sX-LDA gives a (100)-oriented tetragonal CaY2As2 surface in P4/mbm, No. 127 (slab thickness = 11.6 Å) (remark: doubtful: this k-mesh is coarse for a metal) a WF of 3.78 eV. rMS-RPBEl gives a molybdenum-for-antimony substitution in double perovskite Ba2YSbO6 (1 out of 4) (remark: doubtful: it includes the strain energy of another functional's geometry) a ΔE_sub of -0.73 eV. r2SCAN+SOC gives a neutral palladium-on-zinc antisite (13-fold site) in tetragonal HfPdZn4 in P4/mmm, No. 123 (24-atom simulation cell) a density of states within about 0.4 eV of the Fermi energy of 0.454 states/eV per atom. HISS predicts that a (110)-oriented cubic MgScRhPd surface in F-43m, No. 216 (slab thickness = 6.7 Å) has a density of states within about 0.2 eV of the Fermi energy of 0.350 states/eV per atom.